Computed values

Task: estimate the DFT (LDA) result for Sr2Zn2InGa5 in C2 (remark: doubtful: it includes the strain energy of another functional's geometry).
Answer: energy of mixing from SrZnIn3 and SrZnGa3 in the I4mm structure 8.757 meV/atom